Relaxed structures from a DFT study of SiH2I adsorbed on Si-terminated Mo3Si(110) precovered with 8.9 Cl per nm²

They can include metastable forms and reference structures, such as a clean host or a free molecule. Learned potentials proposed many of the starting structures, and made any amorphous part.

A slab (Cl12H2IMo48Si25), relaxed in rev-vdW-DF2 with the first 32 atoms held:
88
Lattice="11.9807 0 0 -3.9936 11.2955 0 0 0 25" pbc="T T F"
Si 5.99 0 6
Si 9.984 1.412 6
Si 1.997 2.824 6
Si 5.99 4.236 6
Si -1.997 5.648 6
Si 1.997 7.06 6
Si 5.99 8.472 6
Si -1.997 9.884 6
Mo 0.499 0.706 6.865
Mo 3.494 0.706 6.865
Mo -0.499 3.53 6.865
Mo 8.486 3.53 6.865
Mo 4.493 6.354 6.865
Mo 7.488 6.354 6.865
Mo 0.499 9.178 6.865
Mo 3.494 9.178 6.865
Mo 7.987 0.706 7.729
Mo 5.99 2.118 7.729
Mo 3.994 3.53 7.729
Mo 1.997 4.942 7.729
Mo 0 6.354 7.729
Mo -1.997 7.766 7.729
Mo 7.987 9.178 7.729
Mo 5.99 10.589 7.729
Mo 1.498 2.118 8.594
Mo 10.483 2.118 8.594
Mo 6.489 4.942 8.594
Mo 9.485 4.942 8.594
Mo 2.496 7.766 8.594
Mo 5.491 7.766 8.594
Mo -1.498 10.589 8.594
Mo 1.498 10.589 8.594
Si 4 1.443 9.422
Si 8.025 2.804 9.412
Si 0.017 4.24 9.416
Si 3.958 5.629 9.411
Si 7.985 7.081 9.413
Si -0.007 8.457 9.425
Si 4.016 9.911 9.416
Si 7.972 11.286 9.461
Mo 6.579 0.794 10.326
Mo 5.455 3.489 10.321
Mo -1.473 6.417 10.307
Mo 2.547 3.596 10.395
Mo 1.426 6.277 10.377
Mo -2.542 9.132 10.392
Mo 6.525 9.241 10.402
Mo 9.489 0.602 10.467
Mo 0.025 10.614 11.041
Mo 2.008 0.703 11.115
Mo 0.031 2.126 11.114
Mo 10.014 3.582 11.095
Mo 7.987 4.956 11.094
Mo 5.971 6.318 11.091
Mo 3.973 7.75 11.077
Mo 2.005 9.197 11.075
Mo 4.459 2.056 12.02
Mo 7.619 2.384 12
Mo 8.324 7.639 12.028
Mo 0.288 4.723 12.148
Mo 3.652 5.127 12.144
Mo -0.466 7.881 12.064
Mo 4.31 10.332 12.159
Mo 7.69 10.571 12.193
Si 1.956 11.28 12.623
Si 2.035 7.085 12.686
Si 10.018 1.557 12.752
Si 1.998 2.707 12.78
Si 9.92 5.716 12.788
Si 5.761 8.244 12.811
Si -1.677 10.055 12.844
Si 6.024 4.243 12.854
H -0.505 7.965 13.972
Cl 8.223 8.982 14.063
Cl 11.238 0.659 14.329
Cl 8.622 2.383 14.303
Cl 5.338 1.065 14.373
Cl 0.206 4.649 14.467
Cl 3.381 5.272 14.46
Si 1.012 8.067 14.497
Cl 4.18 10.48 14.499
H 1.398 9.495 14.598
Cl 2.197 2.319 14.813
Cl 9.321 5.829 14.805
Cl 5.59 7.683 14.813
Cl 6.313 4.379 14.926
Cl -1.28 10.452 14.886
I 0.8 7.261 16.79

A slab (Cl12H2IMo48Si25), relaxed in rev-vdW-DF2 with the first 32 atoms held:
88
Lattice="11.9807 0 0 -3.9936 11.2955 0 0 0 25" pbc="T T F"
Si 5.99 0 6
Si 9.984 1.412 6
Si 1.997 2.824 6
Si 5.99 4.236 6
Si -1.997 5.648 6
Si 1.997 7.06 6
Si 5.99 8.472 6
Si -1.997 9.884 6
Mo 0.499 0.706 6.865
Mo 3.494 0.706 6.865
Mo -0.499 3.53 6.865
Mo 8.486 3.53 6.865
Mo 4.493 6.354 6.865
Mo 7.488 6.354 6.865
Mo 0.499 9.178 6.865
Mo 3.494 9.178 6.865
Mo 7.987 0.706 7.729
Mo 5.99 2.118 7.729
Mo 3.994 3.53 7.729
Mo 1.997 4.942 7.729
Mo 0 6.354 7.729
Mo -1.997 7.766 7.729
Mo 7.987 9.178 7.729
Mo 5.99 10.589 7.729
Mo 1.498 2.118 8.594
Mo 10.483 2.118 8.594
Mo 6.489 4.942 8.594
Mo 9.485 4.942 8.594
Mo 2.496 7.766 8.594
Mo 5.491 7.766 8.594
Mo -1.498 10.589 8.594
Mo 1.498 10.589 8.594
Si 4.012 1.413 9.417
Si 7.959 2.81 9.409
Si 8.023 7.035 9.399
Si -0.017 8.439 9.418
Si 3.982 9.913 9.415
Si 7.978 11.274 9.421
Si 0.007 4.25 9.455
Si 3.959 5.628 9.459
Mo 9.452 0.65 10.317
Mo -2.552 9.066 10.323
Mo 6.511 9.232 10.302
Mo 6.543 0.798 10.417
Mo 5.396 3.475 10.351
Mo 2.511 3.577 10.438
Mo 1.46 6.295 10.428
Mo -1.404 6.391 10.464
Mo 1.982 0.677 11.052
Mo -0.008 2.086 11.13
Mo 9.99 3.477 11.101
Mo 7.968 4.908 11.062
Mo 5.974 6.383 11.066
Mo 4.018 7.794 11.105
Mo 1.991 9.194 11.088
Mo -0.014 10.566 11.08
Mo 4.315 1.938 12.029
Mo 8.236 7.567 12.001
Mo 4.464 10.469 12.023
Mo 7.518 10.65 12.017
Mo 7.694 2.397 12.135
Mo 0.517 4.744 12.163
Mo 3.474 5.118 12.183
Mo -0.315 8.001 12.175
Si 6.043 4.273 12.632
Si -1.994 9.916 12.602
Si 9.771 5.62 12.733
Si 1.981 11.211 12.723
Si 10.048 1.359 12.806
Si 5.97 8.514 12.843
Si 1.953 2.472 12.901
Si 2.184 7.403 12.856
Cl 1.96 4.957 14.123
Cl 4.691 0.877 14.317
Cl -1.098 4.642 14.279
Cl 8.502 6.693 14.327
Cl 3.512 10.758 14.316
Cl 5.176 5.058 14.386
Cl -3.197 10.153 14.354
Cl 7.538 2.713 14.489
Cl -0.524 7.996 14.505
Cl 10.414 1.313 14.888
Cl 2.607 7.771 14.873
Cl 5.846 8.394 14.943
Si 1.688 2.262 15.333
H 1.546 0.843 15.732
H 0.504 3.05 15.758
I 3.47 3.053 16.872

A slab (Cl12H2IMo48Si25), relaxed in rev-vdW-DF2 with the first 32 atoms held:
88
Lattice="11.9807 0 0 -3.9936 11.2955 0 0 0 25" pbc="T T F"
Si 5.99 0 6
Si 9.984 1.412 6
Si 1.997 2.824 6
Si 5.99 4.236 6
Si -1.997 5.648 6
Si 1.997 7.06 6
Si 5.99 8.472 6
Si -1.997 9.884 6
Mo 0.499 0.706 6.865
Mo 3.494 0.706 6.865
Mo -0.499 3.53 6.865
Mo 8.486 3.53 6.865
Mo 4.493 6.354 6.865
Mo 7.488 6.354 6.865
Mo 0.499 9.178 6.865
Mo 3.494 9.178 6.865
Mo 7.987 0.706 7.729
Mo 5.99 2.118 7.729
Mo 3.994 3.53 7.729
Mo 1.997 4.942 7.729
Mo 0 6.354 7.729
Mo -1.997 7.766 7.729
Mo 7.987 9.178 7.729
Mo 5.99 10.589 7.729
Mo 1.498 2.118 8.594
Mo 10.483 2.118 8.594
Mo 6.489 4.942 8.594
Mo 9.485 4.942 8.594
Mo 2.496 7.766 8.594
Mo 5.491 7.766 8.594
Mo -1.498 10.589 8.594
Mo 1.498 10.589 8.594
Si 3.997 1.44 9.446
Si 7.978 2.821 9.398
Si 0.029 4.271 9.425
Si 3.967 5.637 9.426
Si 8.003 7.083 9.445
Si -0.007 8.449 9.432
Si 4.009 9.889 9.425
Si 7.988 11.283 9.41
Mo 9.434 0.608 10.347
Mo 6.525 0.797 10.3
Mo 5.443 3.462 10.36
Mo 2.536 3.581 10.402
Mo -1.46 6.409 10.391
Mo -2.543 9.112 10.389
Mo 6.572 9.25 10.362
Mo 1.443 6.296 10.453
Mo 9.98 3.51 11.037
Mo 1.991 0.736 11.137
Mo -0.018 2.114 11.076
Mo 8.004 4.945 11.109
Mo 5.998 6.331 11.07
Mo 4 7.769 11.072
Mo 1.997 9.196 11.076
Mo -0.007 10.61 11.066
Mo 7.564 2.246 12.066
Mo 3.718 5.048 12.081
Mo -0.5 7.967 12.102
Mo 7.632 10.765 12.144
Mo 4.362 2.057 12.161
Mo 0.358 4.769 12.153
Mo 8.473 7.578 12.155
Mo 4.326 10.418 12.16
Si 5.9 8.463 12.624
Si 1.974 11.282 12.612
Si 10.026 1.445 12.66
Si 6.16 4.296 12.806
Si 2.115 7.136 12.768
Si -1.869 10.101 12.813
Si 9.861 5.261 12.869
Si 1.618 2.536 12.979
H 7.374 2.139 13.989
Cl 3.436 3.457 14.012
Cl -1.948 7.265 14.074
Cl 3.555 6.527 14.345
Cl 6.852 7.615 14.34
Cl 1.006 8.32 14.252
Cl 5.082 0.78 14.431
Si 8.744 1.543 14.544
Cl 0.581 5.119 14.472
Cl 7.432 10.644 14.472
Cl 9.443 4.347 14.786
Cl 0.994 1.985 14.915
Cl 6.189 4.472 14.933
Cl -1.507 10.223 14.887
I 4.124 10.371 15.031
H 8.824 2.03 15.945

A slab (Cl12H2IMo48Si25), relaxed in rev-vdW-DF2 with the first 32 atoms held:
88
Lattice="11.9807 0 0 -3.9936 11.2955 0 0 0 25" pbc="T T F"
Si 5.99 0 6
Si 9.984 1.412 6
Si 1.997 2.824 6
Si 5.99 4.236 6
Si -1.997 5.648 6
Si 1.997 7.06 6
Si 5.99 8.472 6
Si -1.997 9.884 6
Mo 0.499 0.706 6.865
Mo 3.494 0.706 6.865
Mo -0.499 3.53 6.865
Mo 8.486 3.53 6.865
Mo 4.493 6.354 6.865
Mo 7.488 6.354 6.865
Mo 0.499 9.178 6.865
Mo 3.494 9.178 6.865
Mo 7.987 0.706 7.729
Mo 5.99 2.118 7.729
Mo 3.994 3.53 7.729
Mo 1.997 4.942 7.729
Mo 0 6.354 7.729
Mo -1.997 7.766 7.729
Mo 7.987 9.178 7.729
Mo 5.99 10.589 7.729
Mo 1.498 2.118 8.594
Mo 10.483 2.118 8.594
Mo 6.489 4.942 8.594
Mo 9.485 4.942 8.594
Mo 2.496 7.766 8.594
Mo 5.491 7.766 8.594
Mo -1.498 10.589 8.594
Mo 1.498 10.589 8.594
Si 11.952 0.023 9.438
Si 4.011 1.421 9.426
Si 7.978 2.799 9.44
Si 0.018 4.252 9.412
Si 3.975 5.646 9.446
Si 8.014 7.077 9.416
Si 0.014 8.446 9.386
Si 4.005 9.919 9.411
Mo -1.429 6.427 10.332
Mo -2.532 9.131 10.308
Mo 6.534 9.258 10.319
Mo 6.53 0.767 10.424
Mo 5.46 3.487 10.398
Mo 2.554 3.568 10.363
Mo 1.45 6.263 10.418
Mo 9.399 0.674 10.464
Mo 2.007 0.701 11.126
Mo 0.045 2.155 11.105
Mo 9.982 3.551 11.08
Mo 7.979 4.953 11.067
Mo 6.017 6.425 11.078
Mo 4.043 7.814 11.094
Mo 2.004 9.155 11.069
Mo -0.038 10.564 11.084
Mo 3.643 5.061 12.04
Mo 8.441 7.7 12.021
Mo -0.386 7.988 12.008
Mo 7.648 10.679 12.016
Mo 4.454 1.944 12.055
Mo 7.454 2.348 12.144
Mo 4.297 10.377 12.141
Mo 0.306 4.663 12.156
Si 9.933 5.614 12.636
Si 10.171 1.461 12.745
Si 2.028 7.148 12.717
Si 2.076 2.814 12.822
Si 6.073 4.599 12.823
Si 6.073 8.462 12.801
Si 1.801 10.977 12.807
Si -2.029 9.842 12.851
Cl 5.858 2.152 14.053
Cl 11.28 0.327 14.322
Cl 9.015 2.556 14.251
Cl 3.224 6.23 14.302
Cl 0.385 7.665 14.309
Cl 9.209 6.529 14.415
Cl 4.314 10.634 14.441
Cl 0.143 4.515 14.522
Cl 1.272 10.612 14.795
Cl 6.356 4.992 14.858
Cl 6.217 8.219 14.877
Cl -1.993 9.958 14.959
H 3.314 1.142 15.128
Si 2.319 2.244 15.154
H 1.026 1.791 15.723
I 3.25 3.797 16.829

A slab (Cl12H2IMo48Si25), relaxed in rev-vdW-DF2 with the first 32 atoms held:
88
Lattice="11.9807 0 0 -3.9936 11.2955 0 0 0 25" pbc="T T F"
Si 5.99 0 6
Si 9.984 1.412 6
Si 1.997 2.824 6
Si 5.99 4.236 6
Si -1.997 5.648 6
Si 1.997 7.06 6
Si 5.99 8.472 6
Si -1.997 9.884 6
Mo 0.499 0.706 6.865
Mo 3.494 0.706 6.865
Mo -0.499 3.53 6.865
Mo 8.486 3.53 6.865
Mo 4.493 6.354 6.865
Mo 7.488 6.354 6.865
Mo 0.499 9.178 6.865
Mo 3.494 9.178 6.865
Mo 7.987 0.706 7.729
Mo 5.99 2.118 7.729
Mo 3.994 3.53 7.729
Mo 1.997 4.942 7.729
Mo 0 6.354 7.729
Mo -1.997 7.766 7.729
Mo 7.987 9.178 7.729
Mo 5.99 10.589 7.729
Mo 1.498 2.118 8.594
Mo 10.483 2.118 8.594
Mo 6.489 4.942 8.594
Mo 9.485 4.942 8.594
Mo 2.496 7.766 8.594
Mo 5.491 7.766 8.594
Mo -1.498 10.589 8.594
Mo 1.498 10.589 8.594
Si 4.01 1.421 9.395
Si 7.986 2.821 9.415
Si -0.008 4.273 9.439
Si 3.985 5.625 9.438
Si 7.998 7.07 9.447
Si -0.033 8.435 9.42
Si 4.008 9.885 9.423
Si 7.981 11.263 9.434
Mo 9.458 0.615 10.322
Mo 6.575 0.79 10.319
Mo 5.425 3.462 10.329
Mo 2.547 3.604 10.352
Mo 1.456 6.296 10.401
Mo -2.563 9.109 10.413
Mo 6.516 9.222 10.399
Mo -1.481 6.436 10.476
Mo 2.003 0.712 11.075
Mo 0.021 2.123 11.059
Mo 9.973 3.498 11.073
Mo 7.957 4.941 11.089
Mo 5.951 6.361 11.12
Mo 3.928 7.744 11.106
Mo 1.98 9.207 11.053
Mo 0.012 10.59 11.05
Mo 4.358 1.928 12.005
Mo 7.652 2.314 12.136
Mo 0.493 4.702 12.103
Mo 3.522 5.05 12.138
Mo 7.67 10.659 12.125
Mo 8.225 7.71 12.152
Mo -0.376 7.973 12.157
Mo 4.388 10.502 12.174
Si 9.965 1.406 12.645
Si 6.03 4.222 12.645
Si 2.043 11.284 12.652
Si 2.013 2.658 12.806
Si 9.96 5.478 12.759
Si -1.77 10.126 12.804
Si 2.098 7.484 12.922
Si 5.6 8.339 12.909
Cl 1.99 5.53 14.051
Cl 7.796 9.159 14.078
Cl 8.479 6.138 14.243
Cl 4.961 0.955 14.307
Cl 11.269 0.984 14.306
Cl -0.896 4.383 14.324
Cl 5.066 4.442 14.532
Cl -0.665 7.598 14.451
Si 4.286 10.937 14.703
Cl 2.322 8.474 14.796
Cl 2.003 2.567 14.931
Cl 5.366 7.619 14.898
Cl -1.637 10.566 14.85
I 8.028 2.348 14.985
H 5.436 10.689 15.627
H 3.082 10.825 15.572

A slab (Cl12Mo48Si24), relaxed in rev-vdW-DF2 with the first 32 atoms held:
84
Lattice="11.9807 0 0 -3.9936 11.2955 0 0 0 25" pbc="T T F"
Si 5.99 0 6
Si 9.984 1.412 6
Si 1.997 2.824 6
Si 5.99 4.236 6
Si -1.997 5.648 6
Si 1.997 7.06 6
Si 5.99 8.472 6
Si -1.997 9.884 6
Mo 0.499 0.706 6.865
Mo 3.494 0.706 6.865
Mo -0.499 3.53 6.865
Mo 8.486 3.53 6.865
Mo 4.493 6.354 6.865
Mo 7.488 6.354 6.865
Mo 0.499 9.178 6.865
Mo 3.494 9.178 6.865
Mo 7.987 0.706 7.729
Mo 5.99 2.118 7.729
Mo 3.994 3.53 7.729
Mo 1.997 4.942 7.729
Mo 0 6.354 7.729
Mo -1.997 7.766 7.729
Mo 7.987 9.178 7.729
Mo 5.99 10.589 7.729
Mo 1.498 2.118 8.594
Mo 10.483 2.118 8.594
Mo 6.489 4.942 8.594
Mo 9.485 4.942 8.594
Mo 2.496 7.766 8.594
Mo 5.491 7.766 8.594
Mo -1.498 10.589 8.594
Mo 1.498 10.589 8.594
Si 4.008 1.428 9.428
Si 8.023 2.804 9.415
Si -0.007 4.252 9.412
Si 3.968 5.648 9.437
Si 7.998 7.052 9.421
Si -0.003 8.449 9.416
Si 4.009 9.916 9.419
Si 11.969 0 9.473
Mo 6.563 0.785 10.326
Mo 5.449 3.489 10.31
Mo 2.536 3.581 10.325
Mo -2.561 9.098 10.332
Mo 1.415 6.271 10.371
Mo -1.423 6.439 10.399
Mo 6.535 9.251 10.354
Mo 9.47 0.608 10.462
Mo 2.001 0.735 11.114
Mo 0.036 2.14 11.124
Mo 10.008 3.567 11.101
Mo 7.963 4.95 11.099
Mo 5.996 6.348 11.105
Mo 4.026 7.779 11.075
Mo 2.011 9.176 11.114
Mo 0.024 10.594 11.064
Mo 4.431 2.062 12.02
Mo 7.555 2.39 12.008
Mo 3.589 4.994 12.036
Mo 8.352 7.68 12.073
Mo 0.331 4.675 12.169
Mo -0.282 8 12.179
Mo 4.309 10.322 12.175
Mo 7.589 10.596 12.175
Si 2.078 7.08 12.649
Si -1.867 9.956 12.586
Si 1.966 11.291 12.643
Si 9.918 1.607 12.743
Si 9.891 5.6 12.725
Si 2.07 2.776 12.841
Si 5.908 8.352 12.812
Si 5.921 4.228 12.861
Cl -3.234 9.3 14.184
Cl 11.084 0.684 14.31
Cl 8.42 2.357 14.339
Cl 5.094 0.771 14.421
Cl 3.012 6.236 14.372
Cl 0.166 4.692 14.491
Cl -0.2 8.072 14.537
Cl 4.091 10.401 14.517
Cl 9.164 5.868 14.666
Cl 2.106 2.209 14.874
Cl 6.013 7.859 14.852
Cl 5.964 4.44 14.95
